Crystal  Case  Functional  Remark  up-polarity energy with respect to down polarity [J/m2]
a shorted capacitor of wurtzite Al0.67Sc0.33N (0001) on Al(111) and under Ru(0001)  8 cation planes thick, ordered alloy with zigzag chains of the rarer cation, fcc Al and hcp Ru strained to fit the film, abrupt single-domain model  PBEsol with a finer k-mesh on r²SCAN+rVV10 geometries  not checked against measurements; an electrode reconstructed  -0.74